First-principles data

Task: estimate the optB88-vdW//rev-vdW-DF2 result for the loss of one Cl atom from adsorbed Al(CH₃)₂Cl to the Mo(321) surface, leaving Al(CH₃)₂* and Cl* (remark: this method puts whole depositions too far uphill).
Answer: energy change of the surface reaction, each species adsorbed on its own -0.66 eV

Task: estimate the PBEsol ΔSCF on r2SCAN+rVV10 geometries result for a surface Si atom (bonded to 6 Ni, and to Ti of the adsorbate; 1.4 Å below the adsorbate-free surface's top heavy atom) beside reacted TiCl4 (split into Cl3Ti (on Ni and Si) and Cl (on Si)) on bare NiSi(010), in the setting Pnma, whose b is the shortest axis (coverage 0.89 per nm²) (remark: its lab check passed, but had no case like this; the thin slab distorts; the surface is metastable, as it has a lower form; other products may be lower).
Answer: BE(Si 2p3/2) relative to the Fermi edge with single-line experimental calibration 99.53 eV and ΔBE(Si 2p3/2) vs. the substrate peak -0.23 eV

Task: estimate the r2SCAN on HSE06 geometries result for the Mg-N pair (Mg_Si–N_O) in alpha-quartz SiO₂ (charge -1, spin 1, about C1 symmetry, nucleus: O with 1 Si at 1.56 Å and 1 Mg at 1.86 Å, 2.91 Å from the atom with the most spin).
Answer: ¹⁷O quadrupole coupling constant -2.22 MHz and integrated spin magnetization in the atom's Voronoi volume 0.026 electrons

Q: What does DFT (r2SCAN) give for an O atom (bonded to 4 In; to 3 In without the defect; 3.34 Å from the defect) at interstitial H (charge -1; as H on metal; nearest metals In at 1.8 Å, In at 1.9 Å, Zn at 2.9 Å, In at 3.0 Å and Zn at 3.4 Å) in amorphous In-Zn oxide (In:Zn = 2:1) (remark: not checked against measurements; a learned potential made the glass; usually not the lowest form at this charge; without the cell's charged background, about 0.2 eV higher per unit of positive charge; with the core hole its sign may differ)?
A: The initial-state O 1s core-level shift (CLS) from the mean O binding energy in the defect-free film is -0.16 eV and the initial-state contribution to the O 1s binding energy shift, referenced to the same atom with no defect present is 0.04 eV.

Q: What does ωB97M-V//ωB97X-D3(BJ) give for the dissociation of an isolated H₂CS molecule into CH₂ and S⁻ upon capture of a free electron (remark: not checked against measurements)?
A: The thermodynamic energy threshold E_thr at 0 K is 3.53 eV.

Q: What does r2SCAN+rVV10 give for the reaction AsH3(g) + H* → AsH2* + H2(g) (exchange with a surface group; the two bonds swap partners) at a surface Si atom on hydrogen-covered silicon (001) 2×1 surface (2.36 nm² surface cell)?
A: The TS distance between the As and Si atoms that become bonded is 2.82 Å, the R(H-H) in the transition-state geometry, new bond is 0.99 Å, the d(As–H) at the TS (bond cleaved) is 1.78 Å, the d(Si–H) at the TS (bond cleaved) is 1.79 Å and the lower bound on the imaginary frequency of the transition state is 1075 cm^-1.

Task: estimate the DFT (r2SCAN) result for a Si dangling bond (backed by one Ge, one O and one Si) near the interface of HfO2/SiO2 on Si0.75Ge0.25(001) strained to Si (0.6 Å into the Si0.75Ge0.25 from interface 1, the upper (001) face of Si0.75Ge0.25 against SiO2) (remark: one site in one model; one charge is only metastable; the same calculation in HSE06 failed its lab check on Si and SiC).
Answer: Fermi level position above the Si₀.₇₅Ge₀.₂₅ VBM where the stable charge state changes between 0 and -1 0.88 eV

Task: estimate the hybrid DFT (HSE06) result for an Os-on-Ga substitution (Os_Ga) in monoclinic InGaZnO₄ [P2/m, monoclinic] (Ga and Zn ordered in rows, charge +2, spin 1/2, about Cs symmetry, nucleus: O with 1 Ga at 1.93 Å, 2 Zn at 2.05 Å and 1 Os at 2.06 Å, 2.06 Å from the atom with the most spin).
Answer: ¹⁷O A-tensor eigenvalue of smallest magnitude -4.96 MHz, ¹⁷O HFC principal value Aii (second largest in magnitude) 5.06 MHz, ¹⁷O HFC principal value Aii (greatest in magnitude) 6.78 MHz and core spin-polarisation contribution to A_iso(¹⁷O) 1.36 MHz

Q: What does r2SCAN+rVV10 give for an individual NH₃ molecule on an unsupported graphene monolayer containing a single-ring six-vacancy cluster with 6 N_C substitutions on its rim (at the vdW adsorption minimum)?
A: The out-of-plane distance of the mass center from the middle plane of the sheet is 1.76 Å, the lateral distance of the center of mass from the defect center is 0.12 Å, the angle between the line from the molecule's N to the mean of its H and the normal that points away from the sheet is 157 degrees, the molecular Bader charge is -0.02 e, the d_min(H_mol–N_sheet) is 2.31 Å and the longest N-H bond length in the molecule is 1.020 Å.

Task: estimate the PBEsol (partly with r2SCAN force constants) + T-matrix and Boltzmann transport result for a P-on-B substitution (P_B) in c-BN (charge state 0, 1×10²⁰ defects per cm³) (remark: the same calculation in r2SCAN missed its lab check; from a small supercell, whose images affect the defect strongly).
Answer: reduction in lattice thermal conductivity at 300 K 58 % and Δ(1/κ) at 300 K 1.6 m K/kW

Q: What does ωB97X-D3(BJ) give for gaseous AsI2⁺ (singlet, cation of: arsenic diiodide)?
A: The centre-to-ligand As–I distance is 2.403 Å and the θ_I-As-I is 104 deg.

Task: estimate the ωB97M-V//ωB97X-D3(BJ) result for gaseous ReMe3⁻ (quartet, anion of: trimethylrhenium).
Answer: change in electronic energy from quartet to doublet 0.40 eV

Task: estimate the r2SCAN+rVV10 result for a full inhibitor layer of acetylacetone (enol) (bound by Hacac + OH* → C5H7O2* + H2O) on a-HfO₂ with a surface OH coverage of 6.7 per nm² (inhibitor coverage 3.3 nm⁻² (molecules), 1.19 nm² cell) (remark: this method missed its lab check on layers' densities and losses; one patch of a glass that a learned potential made).
Answer: average ΔE of reaction per molecule -0.58 eV and reaction energy of putting back the most weakly held molecule -0.37 eV

Task: estimate the r2SCAN+rVV10 result for the reaction Ru(chd)(CO)3 → RuC8H7O2* + H* + CO* (in which further bonds part too; Ru(chd)(CO)3 = tricarbonyl(1,3-cyclohexadiene)ruthenium) on bare Cu(111) (0.88 nm² cell) (remark: this method missed its lab check on barriers).
Answer: TS energy relative to separated reactants -0.02 eV

Task: estimate the transition-state theory on rev-vdW-DF2//r2SCAN+rVV10 result for butanethiol adsorbed on (0001) face of 4H-SiC with a single hydrogen atom on every outermost silicon (0.98 nm² periodic slab, gas held at 10 Pa) (remark: not checked against measurements; on the hexagonally stacked one of this polytype's two terraces).
Answer: log₁₀ of the equilibrium fractional surface coverage of the undissociated molecule at 250 °C, reactions excluded -9.5

Q: What does HISS give for O-vacancy defect near the interface of an amorphous HfO₂ film on amorphous InGaZnO₄ (at a depth of 6.3 Å in amorphous InGaZnO₄ from interface 1, with 2 Ga and 1 In nearest neighbors) (remark: one site in one model; the glass itself may hold the carrier; a nearby site is lower; a lower state of another sort isn't counted; includes a wider rearrangement of the stack; not converged with the cell's size; a lower structure may be missing; the same calculation in HSE06 missed its lab check)?
A: The ε(+2/0) − E_VBM, a-InGaZnO₄ is 2.94 eV.